Simulation summary

compound; space group; system; functional; work function φ [eV]
TiMnAs2; P-3m1, No. 164; (01-12) slab; DFT (r2SCAN); 4.58
Co8Pt3; C2/m, No. 12; (0 0 1) slab; DFT (r2SCAN); 4.51
BaTiSe3; P63/mmc; (21-30) surface; r²SCAN+rVV10; 4.82
L12 Fe3Ga; Pm-3m; (110) surface; DFT (r2SCAN); 4.13
CaAg3Ga2; Cmmm, No. 65; (1 3 1) slab; DFT (r2SCAN); 3.91
Zr3O; R-3c, No. 167; (10-10) slab; DFT (r2SCAN); 3.08
Sc3Ni2Zn9; Immm, No. 71; (0 1 2) slab, spin polarisation off; DFT (r2SCAN); 4.00
Th2Hg3Sn3; Pmmm, No. 47; (1 1 1) slab; DFT (r2SCAN); 3.80